Computed values

HSE06 run on an O vacancy with added 2 H near the interface of amorphous SiO2 on amorphous InGaZnO4 (model 2), 5.7 Å into the amorphous SiO2 from interface 1 (remark: one site in one model; not checked against measurements) finished: binding energy, positive = bound, referenced to 2 separate H interstitial atoms 5.0 Å into the amorphous SiO2, at E_F = E_C(a-InGaZnO4) = 1.57 eV